Simulation summary

| Formula | Space group | Theory | Remark | Softest optical mode frequency at q = 0 (negative if unstable) [cm-1] |
|---|---|---|---|---|
| Pd2Ag2Al | I4/mmm, no. 139 | EAM (force field) | doubtful: it relaxed to a cell whose proportions differ from the given one's by over 8% | 63.83 |